Computed values

According to PBEsol, Mn at the Mo/TaN coincidence phase boundary, (110) plane of Mo against the Ta-terminated (0001) plane of WC-type TaN (areal solute density 1/1.05 nm⁻², commensurate 15:14 surface cells, θ = 0.4°, ε(TaN) = 1.4%, -0.7%) (remark: the same calculation in r2SCAN missed its lab check; an idealized interface, with no sites tried inside the TaN) has a solute-induced change in the work of separation per solute atom in the Rice-Wang model, solute on the TaN side after fracture (negative = embrittling) of 0.43 eV.
According to HSE06 on r2SCAN geometries, an O atom (bonded to 2 In and 2 Zn; 3.45 Å from the defect) at interstitial H (charge +1; as a hydroxyl; nearest metals In at 2.3 Å, In at 2.5 Å, In at 2.6 Å, Ga at 2.6 Å and In at 3.2 Å) in amorphous In-Ga-Zn-O (In:Ga:Zn = 5:1:3) (remark: such values missed their lab check; a learned potential made the glass) has a ¹⁷O NMR quadrupolar coupling parameter C_Q of -2.09 MHz.
At the r2SCAN + Boltzmann transport with a constant mean free path level, Ti2Cd [I4/mmm] (r2SCAN structure) (remark: not checked against measurements) shows a transverse Lorentz-force magnetoresistance Δρ/ρ (mean over three axes, B × MFP = 100 T nm) of 1.4 %, a transverse Lorentz-force magnetoresistance Δρ/ρ (mean over three axes, B × MFP = 1000 T nm) of 51 %, a longitudinal orbital magnetoresistance Δρ/ρ at Bℓ = 100 T nm, averaged over three axes of 0.58 % and a longitudinal orbital magnetoresistance Δρ/ρ at Bℓ = 1000 T nm, averaged over three axes of 17 %.
At the unimolecular rate theory on r2SCAN-D4//PBE0-D3(BJ) level, gaseous MoO2I (10 Pa in 100 Pa of N2) (remark: the same calculation in ωB97M-V missed its lab check on main-group rates) shows a log₁₀ k_uni,tot (s⁻¹), upper bound for one-step decomposition at T = 100 °C of -30.7, a log₁₀ k_uni,tot (s⁻¹), upper bound for one-step decomposition at T = 200 °C of -21.7, a log₁₀ k_uni,tot (s⁻¹), upper bound for one-step decomposition at T = 300 °C of -15.9 and a log₁₀ k_uni,tot (s⁻¹), upper bound for one-step decomposition at T = 400 °C of -11.9.
According to PBEsol on HSE06 geometries, Ti on Zr's site in monoclinic ZrO2 [P21/c] (charge -2, spin 1, about C1 symmetry, nucleus: Zr with 7 O at 1.98 to 2.32 Å, 3.93 Å from the atom with the most spin) has a Voronoi spin population of the atom of 0.029 electrons.
According to r2SCAN, a Zn atom (bonded to 4 O; to 5 O without the defect; 2.58 Å from the defect) at an O vacancy holding one H (charge +1; as H on metal; the missing O was bonded to 2 In and 2 Zn; nearest metals Zn at 1.8 Å, In at 2.2 Å, Zn at 2.6 Å, In at 3.1 Å and Ga at 3.1 Å) in amorphous In-Ga-Zn-O (In:Ga:Zn = 3:1:1) (remark: not checked against measurements; a learned potential made the glass; without the cell's charged background, about 0.2 eV higher per unit of positive charge; with the core hole its sign may differ) has an initial-state ΔBE(Zn 1s) vs. the Zn mean in the defect-free film of 0.04 eV and an initial-state Zn 1s core-level shift (CLS) from the same atom's binding energy in the pristine structure of 0.14 eV.
According to HISS, an O vacancy near the interface of SiO2 on the ±c polar faces of 4H-SiC (depth 2.5 Å in a-SiO2 from interface 2 with the C face (000-1) of 4H-SiC, site with 2 Si neighbours) (remark: one site in one model; the same calculation in HSE06 missed its lab check) has a spacing of the (q/q−1) and (q+1/q) charge transition levels, U_eff = ε(q/q−1) − ε(q+1/q), at q = +1 of -0.99 eV, a spacing of the (q/q−1) and (q+1/q) charge transition levels, U_eff = ε(q/q−1) − ε(q+1/q), at q = 0 of 3.85 eV and a spacing of the (q/q−1) and (q+1/q) charge transition levels, U_eff = ε(q/q−1) − ε(q+1/q), at q = -1 of 0.56 eV.
At the transition-state theory on rev-vdW-DF2//r2SCAN+rVV10 level, MoOF4 adsorbed on OH-terminated amorphous HfO2 (6.7 OH nm⁻²) (in-plane cell area 1.19 nm²) (remark: not checked against measurements; includes a rearrangement of the surface; one patch of a glass that a learned potential made; the adsorbed molecule has a nearly broken bond) shows an E_a(molecular desorption, 250 °C) in the Arrhenius rate law of 1.99 eV, a log10(k_des/s⁻¹) for molecular desorption at 150 °C of -5.8, a log10(k_des/s⁻¹) for molecular desorption at 250 °C of -1.3, a log10(k_des/s⁻¹) for molecular desorption at 350 °C of 1.8 and a log10(k_des/s⁻¹) for molecular desorption at 450 °C of 4.0.
According to r2SCAN, an O atom (bonded to 2 In and 2 Ga; 3.31 Å from the defect) at an O vacancy (charge 0; the missing O was bonded to 2 In, 1 Ga and 1 Zn; nearest metals In at 2.1 Å, Zn at 2.2 Å, In at 2.3 Å, Ga at 2.4 Å and Zn at 3.3 Å) in amorphous InGaZnO4 (remark: not checked against measurements; a learned potential made the glass; with the core hole its sign may differ) has an initial-state ΔBE(O 1s) vs. the O mean in the defect-free film of 0.67 eV and an initial-state O 1s core-level shift (CLS) from the same atom's binding energy in the pristine structure of 0.10 eV.
At the one-shot HSE06 on r2SCAN+rVV10 orbitals and geometries level, a vacuum-separated Hf0.5Zr0.5O2 (001) slab containing 4 cation planes and constructed from the non-centrosymmetric orthorhombic structure (space group Pca2_1) (polar direction c, Hf/Zr/Hf/Zr plane sequence, 1×2 slab cell, O²⁻ addition (positive face) and removal (negative face), 1 of each per 53 Å² cell) (remark: not checked against measurements; it may have no barrier to the lower form; rough, as the bare film leaves this phase; only metastable) shows a total-energy difference from the pristine slab per charge pair introduced at the surfaces (negative = stabilizing) of 3.191 eV.
According to PBE0-D3(BJ)//ωB97X-D3(BJ), the reactant complex of the gas-phase reaction CH3C(O)OH + SiH(NH2)3 → H2 + Si(NH2)3(OC(O)(CH3)) (singlet; second reactant: a molecular model of a hydride on nitride; surface modeled: silicon nitride) (remark: not checked against measurements) has an enthalpy relative to the separated reactants at 298 K of -48.8 kJ/mol.
At the HSE06 on r2SCAN+rVV10 geometries level, the 180° DW on (11-20) in wurtzite-type BeO (inversion domain boundary of armchair type, +4% equibiaxial strain ⊥ c) (remark: not checked against measurements; small changes of the gap are unreliable) shows a computed band gap (of a single domain, on the supercell's k-mesh) of 8.78 eV, a computed band gap (with the walls, on the supercell's k-mesh) of 8.69 eV, a ΔE_v (relative to single domain) of 0.06 eV and a conduction band edge relative to a single domain's of -0.03 eV.
At the optB88-vdW//PBE0-D3(BJ) level, the gas-phase reaction Al2I6 → 2 AlI3 (remark: not checked against measurements) shows a ΔH_298 of dissociation of 93.7 kJ/mol.
At the scalar-relativistic r2SCAN level, a neutral Ga atom interacting with a neutral Cs atom in vacuum (lowest-energy electronic solution found) shows a ΔE from the lowest to the next-lowest electronic configuration found at R = 0.3 Å of 0.62 eV, a ΔE from the lowest to the next-lowest electronic configuration found at R = 0.35 Å of 0.69 eV, a ΔE from the lowest to the next-lowest electronic configuration found at R = 0.4 Å of 0.64 eV, a ΔE from the lowest to the next-lowest electronic configuration found at R = 0.45 Å of 0.50 eV, a ΔE from the lowest to the next-lowest electronic configuration found at R = 0.6 Å of 0.38 eV and a ΔE from the lowest to the next-lowest electronic configuration found at R = 0.7 Å of 0.03 eV.
According to ωB97M-V/SMD//B3LYP-D4, the first transition state in the aqueous cleavage of the Si-N bond of SiH(OH)2-NHSiH3 (a cluster model of silicon nitride) by H3PO4 (3 further explicit waters, etchant at 1 mol/L, associative path; at this point: Si-O forms and H transfer) has a bond order (Wiberg) of the Si–N linkage to the departing fragment of 0.43, an IAO partial charge of the central Si of 1.60 e, a q_IAO(leaving N) of -0.94 e and a Si-O Wiberg bond order (forming bond) of 0.39.
At the r2SCAN-D4//rev-vdW-DF2 level, the sublimation 1/2 Zr2(C8H14NO2)2(OiPr)6(s) → ZrC17H35NO5(g) (C8H14NO2 has SMILES COCCN=C(C)C=C(C)[O-]) (P-1 phase, molecular solid, 1 formula unit in each primitive cell) (remark: the same calculation in rev-vdW-DF2 missed its lab check on differences between like compounds) shows a static energy of sublimation ΔE_sub, phonons and molecular vibrations excluded of 153.9 kJ/mol and a ΔH_subl at 298 K (est., static energy less 2RT) of 148.9 kJ/mol.
At the r2SCAN level, layered hexagonal (held flat) GaN with Y on 16.7% of the cation sites (clamped to the wurtzite phase's (0001) plane at -2% biaxial strain, one quasi-random Ga40Y8N48 cell) (remark: not checked against measurements) shows a total energy relative to the wurtzite-structure film of 506.0 meV per formula unit.
At the RPBE on r2SCAN+rVV10 geometries level, the TiN/o-Hf0.5Zr0.5O2/TiN stack in short circuit ((001)-oriented Pca2_1 film, Ti-terminated (111) electrodes) (8 cation planes thick, ordered alloy, rock-salt TiN strained to fit the film, abrupt single-domain model, polarization counted from cubic fluorite, with 1/2 O removed for each outermost cation at its top interface, polarized toward the top interface) (remark: not checked against measurements; the film became distorted at an interface; the reference film became distorted at an interface; includes any change in the interface's reconstruction) shows a reduction energy of the stoichiometric interface (relative to O2 at 0 K, uncorrected) of 4.71 eV per O removed.
At the ωB97M-V/SMD//B3LYP-D4 with 12 explicit outer waters level, aqueous [VO2(H2PO4)(OH)]⁻ (tetrahedral, singlet, ligand bound by 1 phosphoryl O, protonated at phosphoryl O ×2; ligand, in any protonation state: phosphate) shows a net IAO charge on the outer-sphere waters of -0.11 e.
According to harmonic transition-state theory on RPBE//rev-vdW-DF2, the reaction Si(CH3)3(N(CH3)2)* → Si(CH3)2(N(CH3)2)* + CH3* on Mo(110) has a log10 of the backward rate constant in site⁻¹ s⁻¹ at 300 °C and unit coverages of -4.1 and a log10 of the reaction probability per incident gas molecule at 300 °C of -18.3.
At the PW6B95-D3(BJ)//ωB97X-D3(BJ) (ωB97X-V for some structures) level, the gas-phase oxidative addition MoCp(CO)(NO) + CH4 → MoH(CH3)Cp(CO)(NO) (remark: the same calculation in ωB97M-V missed its lab check on transition metals' reaction enthalpies) shows an enthalpy change of the reaction at 298 K of -25.0 kJ/mol.
According to r2SCAN+rVV10, one Sb atom on free-standing monolayer 1H-MoS2 with Re in place of one Mo (where it lands) (remark: this method missed its lab check) has a perpendicular distance from the mid-plane of the sheet of 3.88 Å.
At the ωB97M-V/SMD//B3LYP-D4 with no outer waters level, aqueous [PO3(OH)]²⁻ (tetrahedral, singlet) shows an E_HOMO of -8.875 eV, an ε_LUMO (orbital may be diffuse) of 1.120 eV, a solvation free energy (continuum model) of -1017.5 kJ/mol and a dipole moment (origin at the center of mass) of 5.06 D.
According to r2SCAN (VASP), titanium on a gallium site at an antiphase domain boundary lying on (110) in cubic GaP [F-43m] (after in-plane sliding from the ideal configuration, defect charge +1, with respect to the same defect in the bulk) (remark: not checked against measurements) has a site energy at 0.9 Å from the fault center with 3 P and 1 Ga neighbors of 0.615 eV, an E_seg (2.9 Å from the fault midplane, coordinated by 4 P) of -0.080 eV, an E_seg (4.9 Å from the fault midplane, coordinated by 4 P) of -0.056 eV and an E_seg (6.8 Å from the fault midplane, coordinated by 4 P) of 0.011 eV.